Computed values

Calculations on Mn at the (21-31) twin boundary in hcp Ru (one solute atom per 0.93 nm²) with RPBE (remark: only its sign in r2SCAN was checked against measurements) yield a Rice-Wang change in work of separation per solute atom, solute at its most stable site on either fracture surface (negative if embrittling) of -0.51 eV.
Calculations on the recoil ejection of SiF from the surface of initially clean asymmetric-dimer Si(100)-p(2×2) with HF added to a coverage of 1.7 × 10¹⁴ cm⁻² (recoil: 8.453 eV to whole SiF, direction: outward normal, Si-Si bonds to surface: 3, depth of group's Si below highest atom: 1.50 Å, cell: 1.18 nm², temperature: 0 K, one trajectory) with r2SCAN molecular dynamics yield a magnetic moment summed over the atomic spheres of the SiF at 101.8 fs of 0.15 Bohr magnetons, a magnetic moment summed over the atomic spheres of the SiF at 127.3 fs of 0.20 Bohr magnetons and a magnetic moment summed over the atomic spheres of the SiF at 157.3 fs of 0.26 Bohr magnetons.
Calculations on a substitutional Ru dopant (RuGe) in diamond-cubic germanium (at the measured lattice, charge -1, spin 1/2, about C3v symmetry, nucleus: Ge with 4 Ge at 2.44 to 2.45 Å, 7.94 Å from the atom with the most spin, mean of 3 alike) with DD-PBE0 on HSE06 geometries (remark: sensitive to the k-mesh) yield a ∫(ρ↑ − ρ↓) dV over the atom's Voronoi cell of 0.011 electrons.
Calculations on a surface N atom (bonded to 4 Ta, and to B of the adsorbate; 0.3 Å above the adsorbate-free surface's top heavy atom) beside intact adsorbed BF3 on TaN(100) (cubic, clean, distorted) (adsorbate coverage of 0.65 per nm²) with RPBE ΔSCF on r2SCAN+rVV10 geometries (remark: its lab check passed, but had no case like this; the thin slab distorts; the surface is metastable, as it has a lower form; the slab is probably too thin, so it may be 0.4 eV off) yield a binding energy of the N 1s photoemission line (zero at the Fermi level, calibrated using one measured line) of 397.85 eV and a nitrogen 1s core-electron binding energy shift (ΔCEBE) from the same level in the substrate of -0.60 eV.
Calculations on an O atom (bonded to 3 In and 1 Ga; 3.75 Å from the defect) at an O vacancy (charge +2; the missing O was bonded to 1 In, 2 Ga and 1 Zn; nearest metals In at 2.2 Å, Ga at 2.3 Å, Ga at 2.3 Å, Zn at 2.4 Å and Ga at 3.2 Å) in amorphous InGaZnO_x (In/Ga/Zn molar ratio 1/2/1) with DFT (r2SCAN) (remark: such values missed their lab check; a learned potential made the glass; includes a lasting rearrangement of the glass; the sign means little, as η is near 1) yield a ¹⁷O NMR quadrupolar coupling parameter C_Q of 2.83 MHz and a quadrupolar asymmetry parameter ηQ of 0.98.
Calculations on the gas-phase dissociation Pt(CO)3(NMe3) → Pt(CO)3 + NMe3 with ωB97M-V//ωB97X-D3(BJ) (remark: not checked against measurements) yield an energy required to break the bond at T = 0 K of 0.39 eV.
With ωB97X-D3(BJ), we obtain for gaseous BMe2(CH2Ph)⁺ (doublet, cation of: (benzyl)dimethylborane) a zero-point energy of 5.322 eV.
Calculations on substitutional Mg on the Al site adjacent to a H interstitial defect (Mg_Al–H_i) in w-aluminium nitride (spin-polarized, total moment 1 μB at charge state -1 and 0 μB at charge state -2) with DD-r2SCAN (remark: one charge is never the lowest (negative U); the pair isn't bound at some charges; such values missed their lab check) yield a vertical transition energy for radiative electron capture, initial charge state -1 of 1.62 eV, an optical ionization energy (vertical) for electron detrapping from charge -2 of 4.58 eV, a vertical emission energy for recombination of a valence band hole with the defect in charge state -2 of 2.07 eV and a vertical optical transition energy for hole ionization at q = -1 of 5.03 eV.